thallium indium chloride TlInCl6 (space group C2) by HSE06+D3 → smallest first-neighbour distance of chlorine 2.531 Å, longest center-to-vertex distance in the Cl coordination polyhedron 2.600 Å
yttrium aluminum chloride YAlCl6 (space group C2) by HSE06+D3 → smallest first-neighbour distance of chlorine 2.323 Å, longest center-to-vertex distance in the Cl coordination polyhedron 2.640 Å
C6H8Cl2N2Ni (space group P2/c) by r2SCAN+rVV10 → smallest first-neighbour distance of chlorine 2.184 Å, longest center-to-vertex distance in the Cl coordination polyhedron 2.377 Å